a Si dangling bond (backed by three C) near the interface of Al2O3 on 4H-SiC(0001), 0.9 Å into the 4H-SiC from interface 1, the Si face, (0001), of 4H-SiC against Al2O3 by r²SCAN (remark: one site in one model; the same calculation in HSE06 failed its lab check) -> effective correlation energy U (charge 0) 0.98 eV
amorphous HfO2 on amorphous InGaZnO4, O atom (bonded to 1 H at 0.99 Å, 1 Zn at 1.99 Å and 1 Hf at 2.10 Å; bonded to the added H; 0.7 Å into the amorphous InGaZnO4 from the interface) at an O vacancy with added H (charge +3; 0.2 Å into the amorphous InGaZnO4 from the interface) in a stack by r2SCAN ΔSCF on HSE06 geometries (remark: atoms' shifts narrowly missed their lab check; one small model of the interface; includes a wider rearrangement of the stack; atoms move off their sites; the passivant doesn't stay bonded at the defect) -> core-level O 1s binding-energy shift (relative to the same atom without the defect) 1.22 eV
reaction SiCl2SiCl3* → SiCl3* + SiCl2* on Si-terminated tetragonal MoSi2(112) precovered with 7.3 N per nm², periodic surface cell of 1.24 square nanometres by RPBE//rev-vdW-DF2 (remark: the layer has a lower arrangement that the search missed; the surface itself rearranges; may include a further rebuilding of the surface; a lower path, on which other bonds change too, may exist; the clean surface's value is doubtful) -> energy of the transition state less that on the clean surface, both relative to the gas 1.30 eV
rutile O2Sn (#136), antimony–vacancy defect pair (SbSn–VSn), charge -3, atom: O with 2 Sn at 1.92 to 1.95 Å, 2.2 Å from the defect by PBEsol ΔSCF on r2SCAN geometries (remark: such values missed their lab check) -> core-level O 1s binding-energy shift (relative to the perfect crystal) -2.46 eV
wurtzite Al0.75Sc0.25N with Zn on 8.33% of the cation sites and Si on 8.33% of the cation sites, stress-free, one quasi-random Al28Sc12Si4Zn4N48 cell, uniform polarization reversal through the layered hexagonal structure by r2SCAN+rVV10 -> mean travel of the anions relative to the cations 1.092 Å, effective charge of an anion over its travel -3.02 e
bare Si0.75Ge0.25(001)-2×1 surface, reaction SiH4(g) → SiH3* + H* (dissociative adsorption) at the two atoms of one dimer (bare Si and bare Si), 2.41 nm² simulation cell by transition-state theory on rev-vdW-DF2//r2SCAN+rVV10 (remark: r2SCAN+rVV10 missed its lab check on barriers; one random arrangement of the alloy) -> log10 of the rate constant of crossing the barrier in s⁻¹ (from the adsorbed state, 800 °C) 10.5
β-N4Si3, substitutional cadmium impurity at the silicon site (CdSi), M_tot = 1 μ_B at q = +1, M_tot = 2 μ_B at q = 0 by HISS (remark: the spin is unsure; a lower electronic state was found; such values missed their lab check) -> relaxation energy (charge +1, from the geometry of charge 0) 0.83 eV, relaxation energy (charge 0, from the geometry of charge +1) 4.45 eV
α-cristobalite SiO2(101) with 4.9 NH2 per nm², band of the rock of CH2 bonded to C and N (mixed with the rock of CH3 bonded to C; the lower in wavenumber of 2 such; one mode per cell) at the reacting site after the step N-H* + Hf(NEtMe)4 → N-Hf(NEtMe)3* + HNEtMe, 1.6 nm² cell by r2SCAN+rVV10 (remark: one of several forms of this termination; the product may have lower forms) -> share of the named motion in the band 44 %
orthorhombic B6Os8Y3 (#69), r2SCAN-relaxed structure, a < b < c by r²SCAN -> ballistic conductance per area (across the (111) plane) 0.484 ×10¹⁵ S/m²
the gas-phase reaction HfCpCl3 + SiF(OH)(OSiH3)2 → Hf(OSiF(OSiH3)2)Cl3 + CpH, second reactant: a molecular model of a silanol beside a fluoride; surface modeled: silica by ωB97X-D3(BJ) -> Hf-O distance (new bond in the first product) 1.92 Å, Hf-O Mayer bond order (new bond in the first product) 1.07, Hirshfeld charge on the Hf in the first product 0.71 e, H-C distance (new bond in the second product) 1.11 Å, H-C Mayer bond order (new bond in the second product) 0.92
reaction [MoO2(OH)2(H2O)] + C2H4O2 ⇌ [MoO2(C2H3O2)(OH)(H2O)2] in aqueous solution, ligand, in any protonation state: acetate by ωB97M-V/C-PCM//B3LYP-D4 with no outer waters (remark: not checked against measurements, and ωB97M-V/SMD's mean absolute error on binding constants is 8.1 log units) -> log10 of the equilibrium constant at 25 °C -0.8
gaseous 1,3-C4F6⁺, doublet, cation of: hexafluoro-1,3-butadiene by ωB97X-D3(BJ) -> shortest C-F bond length 1.272 Å, longest C-F bond length 1.313 Å, shortest C-C bond length 1.394 Å, longest C-C bond length 1.405 Å
cubic Mo (#229), substitutional-interstitial Al-C pair (Al on the Mo site), supercell size: 108 sites by r²SCAN -> Al-C distance (in the most stable configuration found) 1.90 Å
amorphous phase of In-Ga-Zn-O with 10:1:1 cation stoichiometry, O atom (bonded to 3 In and 1 Zn; 3.79 Å from the defect) at interstitial H (charge -1; as a hydroxyl; nearest metals Ga at 2.4 Å, In at 2.4 Å, Zn at 2.6 Å, In at 2.8 Å and In at 3.1 Å) by LAK on r2SCAN geometries (remark: such values missed their lab check; a learned potential made the glass; metals trap two of the electrons, and in HSE06 such forms are almost never as stable as charge +1; includes a lasting rearrangement of the glass) -> quadrupole coupling C_Q of ¹⁷O -0.87 MHz
Ca7Ni4Sn13 (P4/m), r2SCAN structure by HSE06 + Boltzmann transport with a constant mean free path (remark: not checked against measurements) -> transverse orbital magnetoresistance Δρ/ρ (averaged over three axes, with field times mean free path at 100 T nm) 3.9 %, transverse orbital magnetoresistance Δρ/ρ (averaged over three axes, with field times mean free path at 1000 T nm) 85 %, longitudinal orbital magnetoresistance Δρ/ρ (averaged over three axes, with field times mean free path at 100 T nm) 1.8 %, longitudinal orbital magnetoresistance Δρ/ρ (averaged over three axes, with field times mean free path at 1000 T nm) 21 %
N_O defect in a-In-Ga-O (In/Ga = 3/1), on O site, pre-defect bond distances 1.91 Å to Ga and 2.20/2.21/2.33 Å to In by HSE06 (relaxed in HSE06) (remark: a learned potential made the glass; not checked against measurements, and a related check on crystals missed; one site in one model) -> reaction energy of filling the O vacancy (negative if favourable) (from ½N2, charge 0 when empty and -1 when filled, Fermi level at the conduction band minimum) -0.21 eV, reaction energy of filling the O vacancy (negative if favourable) (from ½N2, charge +2 when empty and -1 when filled, Fermi level at the conduction band minimum) 0.59 eV
an isolated pair of neutral Lu and Tl atoms, lowest electronic state found, head-on collision, by centre-of-mass energy by scalar-relativistic MP2 (remark: not checked against measurements; lacks spin-orbit coupling, which matters here) -> distance of closest approach (at 1 eV) 2.219 Å, distance of closest approach (at 3 eV) 2.077 Å, distance of closest approach (at 10 eV) 1.835 Å, distance of closest approach (at 30 eV) 1.566 Å, distance of closest approach (at 100 eV) 1.266 Å
amorphous TiO2 with 4.1 OH per nm², reaction C5H13O2Si* + H* → C3H8 + C2H6O2Si* at a full inhibitor layer of trimethoxy(propyl)silane (bound by Si(nPr)(OMe)3 + H* → SiC5H13O2* + CH4O; 2.0 per nm²), 1.46 nm² cell by transition-state theory on optB88-vdW//r2SCAN+rVV10 (remark: r2SCAN+rVV10 missed its lab check on layers' densities and losses; a higher saddle may lie on the way; one patch of a glass that a learned potential made; other bonds change too) -> Arrhenius activation energy of the forward reaction (250 °C) 1.97 eV, log10 of the rate constant of the forward reaction in s⁻¹ (250 °C) -5.6, log10 of the reverse rate constant in s⁻¹ (250 °C) -7.1
melt-quenched amorphous InGaZnO4 (quench rate 270 K/ps), O atom (neighbours Ga at 1.80 Å (which has 3 O), Zn at 1.89 Å (4 O), In at 2.05 Å (6 O); 2.61 Å from the defect) at an O vacancy (charge +1; the missing O was bonded to 2 In and 1 Ga; nearest metals Ga at 1.8 Å, In at 2.0 Å, In at 2.5 Å, Ga at 3.5 Å and In at 3.5 Å) by r²SCAN (remark: not checked against measurements; a learned potential made the glass; this form is never the stable one in HSE06) -> isotropic ¹⁷O hyperfine coupling -59.4 MHz, principal ¹⁷O hyperfine value (smallest in size) -45.7 MHz, principal ¹⁷O hyperfine value (middle in size) -46.4 MHz, principal ¹⁷O hyperfine value (largest in size) -86.1 MHz
amorphous In-Ga-Zn oxide (In:Ga:Zn = 1:1:4), O atom (bonded to 1 Ga and 3 Zn; 3.96 Å from the defect) at an O vacancy holding one H (charge -1; as H on metal; the missing O was bonded to 1 In, 1 Ga and 2 Zn; nearest metals Zn at 1.6 Å, In at 1.6 Å, Zn at 2.1 Å, Zn at 2.4 Å and Ga at 2.9 Å) by r²SCAN (remark: such values missed their lab check; a learned potential made the glass; it may ionize in a larger cell; metals trap two of the electrons, and in HSE06 such forms are almost never as stable as charge +1) -> quadrupole coupling C_Q of ¹⁷O -3.00 MHz, field-gradient asymmetry η 0.62
fragmentation of gaseous WO2(OH)2 into WO2(OH) and OH⁻ upon electron capture by PBE0-D3(BJ)//ωB97X-D3(BJ) (remark: not checked against measurements) -> thermochemical threshold energy at 0 K 3.47 eV
Cl on O's site in amorphous Ga2O3, charge -1, as a chloride ion, with two electrons trapped near it, with Cl bonded to Ga at 2.33 Å by r²SCAN (remark: a learned potential made the glass; the ion has left its site, so it's more like an interstitial near a neutral vacancy) -> highest harmonic wavenumber of the defect's atoms, with the host held 299 cm-1, Bader charge of that Cl -0.71 e
clean (-111) facet of m-HfO2, ligand transfer O* + SOCl2 → O-SOCl* + Cl*, which hands Cl to a top Hf atom (originally bonded to 6 O), in-plane supercell area: 1.31 nm2 by ωB97M-V//r2SCAN+rVV10 (remark: not checked against measurements) -> adsorption energy before reaction (negative if bound) -1.26 eV
•Si≡C3 defect near the SiO2/4H-SiC(11-20) interface, 0.8 Å deep in the 4H-SiC, measured from interface 2 by HSE06 (remark: one site in one model) -> net spin moment (charge state 0) 1 μB, length of the Si atom's shortest bond, to C (charge state 0) 1.858 Å, intrinsic atomic orbital (IAO) charge of the Si atom (charge state 0) 0.76 e, largest Hirshfeld spin of one atom, on Si (charge state 0) 0.52 μB
cubic BP, substitutional chromium impurity at the boron site (CrB), q = +1, S = 2/2, without phonon–carrier scattering, n_def = 1×10²⁰ cm⁻³ by HSE06 (partly with r2SCAN force constants) + T-matrix and Boltzmann transport (remark: the same calculation in r2SCAN missed its lab check on dopants that give free carriers; leaves out scattering by the defect's spin or reorientation; from a small supercell, whose images affect the defect strongly) -> mean phonon-defect scattering rate from the mass change alone (1.5 THz) 0.063 ns⁻¹, mean phonon-defect scattering rate from the mass change alone (2 THz) 0.22 ns⁻¹, mean phonon-defect scattering rate from the mass change alone (3 THz) 1.4 ns⁻¹, mean phonon-defect scattering rate from the mass change alone (4 THz) 6.6 ns⁻¹, mean phonon-defect scattering rate from the mass change alone (6 THz) 120 ns⁻¹, mean phonon-defect scattering rate from the mass change alone (8 THz) 81 ns⁻¹
amorphous phase of In-Ga-Zn-O with 1:4:1 cation stoichiometry, O atom (neighbours Ga at 1.87 Å (which has 5 O), Ga at 1.93 Å (4 O), In at 2.15 Å (6 O); 2.85 Å from the defect) at an O vacancy (charge +1; the missing O was bonded to 1 In, 2 Ga and 1 Zn; nearest metals Ga at 1.8 Å, In at 2.3 Å, Zn at 2.7 Å, Ga at 2.8 Å and Zn at 3.2 Å) by HSE06 on r2SCAN geometries (remark: a learned potential made the glass; this form is never the stable one in HSE06) -> net s spin on the atom (in its PAW sphere) 0.009 electrons, net p spin on the atom (in its PAW sphere) 0.041 electrons
an isolated pair of neutral Br and Pt atoms, lowest electronic state found, relative to the separate atoms by scalar-relativistic ωB97M-V (remark: not checked against measurements) -> interaction energy (0.35 Å apart) 9319.3 eV, interaction energy (0.4 Å apart) 6411.9 eV, interaction energy (0.45 Å apart) 4523.0 eV, interaction energy (0.5 Å apart) 3219.7 eV, interaction energy (0.6 Å apart) 1694.8 eV, interaction energy (0.7 Å apart) 965.1 eV
clean (0001) face of Al2O3 in the alpha phase, C atom (bonded to 3 H and C; one of 4 alike) of intact adsorbed Hf(NEtMe)4, coverage 0.73 × 10¹⁴ cm⁻² by r2SCAN ΔSCF on r2SCAN+rVV10 geometries (remark: not checked against measurements) -> core-level C 1s binding-energy shift (relative to C bonded to 3 H and C in gaseous Hf(NEtMe)4) -0.52 eV, initial-state part of the C 1s shift (relative to C bonded to 3 H and C in gaseous Hf(NEtMe)4) 0.32 eV, final-state (screening) part of the C 1s shift (relative to C bonded to 3 H and C in gaseous Hf(NEtMe)4) -0.84 eV
W (110), bare, reaction MoF6 → MoF6* (between the inhibitors) at a full inhibitor layer of pyridine (bound by pyridine → C5H4N* + ½ H2; 4.7 per nm²), less one molecule per cell,, 1.48 nm² surface unit cell, gas-phase pressure of 10 Pa by transition-state theory on r2SCAN+rVV10 (remark: not checked against measurements; from a constrained structure, not a true saddle; the adsorbed precursor is ionized, so this holds only at about one per cell; the inhibitors move aside, over an unknown barrier; the top may be a constrained point on the way into the layer; with estimated vibrations) -> log10 of the prefactor of the reaction from the adsorbed state in s⁻¹ (400 °C) 12.2, log10 of the rate constant of the reaction from the adsorbed state in s⁻¹ (400 °C) 11.8
CuAu-ordered Ga0.5Al0.5As, substitutional sodium impurity at the aluminum site (NaAl), ordered structure, atoms exchanged with the bulk elements by r2SCAN with HSE06 band edges (remark: not checked against measurements) -> formation energy with Fermi level in mid gap 2.40 eV, most stable charge with Fermi level in mid gap -2 e
amorphous phase of In-Ga-Zn-O with 2:2:1 cation stoichiometry, Ga atom (bonded to 5 O at 1.90 to 2.06 Å), quenched sample no. 3, free of defects by r²SCAN (remark: such values missed their lab check; a learned potential made the glass) -> quadrupole coupling C_Q of ⁷¹Ga -9.8 MHz, field-gradient asymmetry η 0.42
the reactant complex of the gas-phase ligand exchange Al(CH3CH(CH3)O)(CH3)2 + BH3 → AlH(CH3CH(CH3)O)(CH3) + BH2CH3, singlet by ωB97X-D3(BJ) -> B-C distance (bond that the reaction forms) 3.55 Å, B-C Mayer bond order (bond that the reaction forms) 0.00